HSE06 predicts that the As_Ge–F_O complex in rutile germania (charge +1, spin 1/2, about Cs symmetry, nucleus: Ge with 6 O at 1.84 to 1.93 Å, 2.84 Å from the atom with the most spin) (remark: this charge is never the stable one) has a nuclear quadrupole coupling constant CQ of ⁷³Ge of 20.6 MHz, a nuclear quadrupole coupling asymmetry η of 0.43, a spin density integrated over the atom's Voronoi cell of 0.005 electrons, a site-projected net spin of s character (PAW sphere) of 0.004 electrons and a d-orbital spin population in the atom's PAW sphere of 0.001 electrons.